| Formula | Case | Method | Remark | Shortest interatomic distance from Tl [Å] |
|---|---|---|---|---|
| single Tl impurity in porous organosilicate glass (SiCOH) with methyl groups numbering two-thirds of the Si atoms | charge state q = 0, lowest-energy site per supercell, averaged over supercells | r²SCAN | this method missed its lab check; the glass is a bond-switching model | 2.99 |